Calculated properties

1. SnS6 (P-1): r2SCAN+rVV10 E_f -0.2 eV per atom
2. VO (Pm-3m), u: 6.1, double counting: following, bands: r2scan, kelvin: 600: r2SCAN+DMFT at 600 K with U = 6.1 eV relative DMFT spectral weight of the magnetic ions at the poorer gap edge (taken as 0 for no gap or a gap set by a wide band) 0.00 %